According to HSE06, NbCr2InB4 (Pmmm) has a V/N of 10.1 A^3/atom.